DFT results

Ca$_4$N$_2$S (No. 63), (001) facet, half a layer of CaS termination above Ca, from the bulk band edges
functional: HSE06
electron affinity: 0.99 eV

Sc$_3$WO$_7$ (No. 20), (011) facet, 3 O termination above 2 O, from the bulk band edges
functional: r2SCAN+U
electron affinity: 3.69 eV

SrMnF4 (I41/a), (112) surface, ending in F over 2 F, from the bulk band edges
functional: HSE06
electron affinity: 1.27 eV

BaSr$_5$O$_6$ (No. 12), (10$\bar{1}$) facet, BaSr$_5$O$_6$ termination above BaSr$_5$O$_6$, from the bulk band edges
functional: r²SCAN
electron affinity: 0.35 eV

orthorhombic BiVO$_4$, (011) facet, BiO (out of BiVO$_2$) termination above O, VO (out of BiVO$_2$) and O, from the bulk band edges
functional: HSE06
electron affinity: 3.55 eV

FeGa$_3$ (No. 136), (111) facet, 2 Ga termination above Fe, from the bulk band edges
functional: HSE06
electron affinity: 3.77 eV

Ga$_2$GeTe (No. 122), (110) facet, Ga termination above GeTe, from the bulk band edges
functional: r2SCAN+rVV10
electron affinity: 4.02 eV

SmBS3 (Pna21), (110) surface, ending in B over 2 S, from the bulk band edges
functional: HSE06
remark: 4f levels left out
electron affinity: 3.67 eV

Si$_2$Te$_3$S (No. 8), (20$\bar{1}$) facet, Te termination above S, from the bulk band edges
functional: r2SCAN+rVV10
electron affinity: 4.50 eV

Ba$_2$LaFe$_3$O$_9$ (No. 164), (10$\bar{1}$1) facet, half a layer of FeO$_2$ termination above O, from the bulk band edges
functional: HSE06
electron affinity: 4.43 eV

Ba2BiAlS5 (Pnma), (011) surface, ending in BaS over BiS2, from the bulk band edges
functional: r2SCAN+rVV10
electron affinity: 2.30 eV

Ba4MnSn3O12 (Im-3m), (211) surface, ending in half a plane of O over Ba2Sn2O2, from the bulk band edges
functional: r2SCAN+U
electron affinity: 4.67 eV

MgS (No. 216), (210) facet, half a layer of S termination above Mg, from the bulk band edges
functional: HSE06
electron affinity: 2.86 eV

Cs$_2$HgI$_4$ (No. 11), (001) facet, Cs termination above I, from the bulk band edges
functional: r2SCAN+rVV10
electron affinity: 3.00 eV

Sr$_3$Cu$_3$(PO$_4$)$_4$ (No. 15), (100) facet, Cu termination above O, from the bulk band edges
functional: HSE06
electron affinity: 3.92 eV

CaSn$_2$O$_5$ (No. 2), (010) facet, O termination above O and Ca, from the bulk band edges
functional: r²SCAN
electron affinity: 4.20 eV

cubic RbNiF$_3$, (100) facet, RbF termination above NiF$_2$, from the bulk band edges
functional: HSE06
electron affinity: 0.15 eV

γ-CuMoO$_4$ (No. 2), (010) facet, O termination above O, Cu, MoO and O, from the bulk band edges
functional: HSE06
electron affinity: 4.63 eV

AgMg2InS4 (I-42m), (110) surface, ending in Mg2S2 over AgInS2, from the bulk band edges
functional: HSE06
electron affinity: 3.94 eV

Bi$_2$AsS$_2$ (No. 12), (100) facet, S termination above Bi and As, from the bulk band edges
functional: HSE06
electron affinity: 4.60 eV

alpha-MgSO$_4$, (111) facet, half a layer of Mg termination above O, 2 O, S and MgO, from the bulk band edges
functional: HSE06
electron affinity: 1.51 eV

BaCo(SeO$_3$)$_2$ (No. 62), (101) facet, Ba termination above 2 O, from the bulk band edges
functional: r2SCAN+U
electron affinity: 1.92 eV

Cd3BeTe4 (I-42m), (001) surface, ending in half a plane of Cd over 2 Te, from the bulk band edges
functional: r2SCAN+rVV10
electron affinity: 3.52 eV

Pr2TiO5 (Pnma), (110) surface, ending in 2 O (out of 3 O) over O (out of 3 O) and Ti, from the bulk band edges
functional: HSE06
remark: 4f levels left out
electron affinity: 1.30 eV